When the N_{i}^{0} defect in HfZr5C5 (P-1) (33-atom supercell, referenced to the pure elements) is calculated with PET-OMat-S (machine-learned potential), the E_f is -4.1 eV. We ran PBEsol on a neutral Sb-on-Pt antisite (6-fold site) in CaPt7Sb2P2 (I4/mmm) (24-atom cell, from the pure elements) and found that its E_f is 2.0 eV.